crystal  symmetry  system  theory  lowest q = 0 optical phonon frequency ν_opt (minus sign if imaginary) [cm-1]
tetragonal Hg2PoTe  P4/mmm, No. 123  +1% uniaxial strain parallel to [110]  DFT (LDA)  18.45
triclinic Li2AgAuAs4  P1, No. 1  -  PET-MAD-S 1.6 (machine-learned potential)  37.25